{"formula": "bare TiN(100) slab", "case": "reaction [C6H6N]* + NiCp2 → C5H5* + [C6H6N]Ni(C5H5) (NiCp2 = bis(cyclopentadienyl)nickel) at a full inhibitor layer of aniline (bound by aniline → C6H6N* + ½ H2; 4.5 per nm²), in-plane cell area 1.78 nm², pressure of the gas 10 Pa", "xc": "transition-state theory on optB88-vdW//r2SCAN+rVV10", "remark": "not checked against measurements; a structure isn't fully relaxed; from a constrained structure, not a true saddle; its electronic state is in doubt; the final products' energy is unknown; with estimated vibrations", "log10 of net reaction events per site per second at 150 °C, disregarding competing reactions": -47.3, "log10 of net reaction events per site per second at 250 °C, disregarding competing reactions": -38.3, "log10 of net reaction events per site per second at 350 °C, disregarding competing reactions": -32.1}
{"formula": "clean Ru(0001)", "case": "RuO4 adsorbed on a full inhibitor layer of 1-octanethiol (bound by OctSH → C8H17S* + ½ H2; 5.7 per nm²), less one molecule per cell,, supercell area of 1.57 nm²", "xc": "r2SCAN+rVV10", "remark": "not checked against measurements; the reference layer relaxed to a lower form", "molecular adsorption energy (negative if bound) [eV]": -4.20}